Calculated properties

compound, space group, method, remark, mixing energy relative to Ba2MgP2 and Sr2MgP2 in the Cmc21 structure [meV per atom]
BaSr3Mg2P4, Cm, vdW-DF3-opt2, -, 17.21
monoclinic Ba3SrMg2P4, Cm, LDA, doubtful: it includes the strain energy of another functional's geometry, -6.434